Formula; Space group; Method; Result
Cs2MnI4; I-42m; r²SCAN+U+rVV10; "crystal density 4.25 g/cm3; energy above the convex hull of competing phases 50 meV/atom"
ThMnAsN; P4/nmm; r²SCAN+rVV10; "crystal density 8.34 g/cm3; E_coh per atom 5.90 eV atom⁻¹"
InMo3Se3; P63/m; r2SCAN; heat of formation -0.52 eV atom⁻¹
Hg3AsS4Cl; P63mc; r²SCAN+D4; heat of formation -0.34 eV atom⁻¹
CaMnNH; P4/nmm; r²SCAN+rVV10; cell volume per atom 12.0 Å3/atom
4H-BaSrMn2O6; -; r²SCAN+U; net magnetic moment μ 0.00 μB per atom
ScMn6Ga4Sn2; P6/mmm; r2SCAN; "largest local moment 3.44 Bohr magnetons; magnetic polarization J 0.00 T; absolute value of the spin polarization at EF 0.0 %; FM stabilisation energy against the most favourable competing order -40 meV per magnetic atom"
K2MgHgAs2; Ibam; HSEsol; computed energy band gap 0.89 eV